With r2SCAN, we obtain for GB diffusion of Mn in fcc Cu, Σ9 (114)[11̄0] symmetric tilt boundary (remark: this method missed its lab check) an energy of Mn in the substitutional position above its ground-state configuration there of 0.00 eV, a relative energy of the substitutional Mn–vacancy pair on Cu sites, referenced to the most stable Mn state there of 0.86 eV and a relative energy of the Mn interstitial or interstitialcy, referenced to the most stable Mn state there of 1.76 eV. With r2SCAN, we obtain for Mn diffusion along the coincidence-site-lattice interface between Cu(111) and O-terminated α-Al₂O₃(0001) (matched at 13:4 surface cells, rotated by 13.9°, Al2O3 strained by -4.2% and -4.2%) (remark: this method missed its lab check; an idealized interface) an energy of Mn in the substitutional position above its ground-state configuration there of 0.01 eV.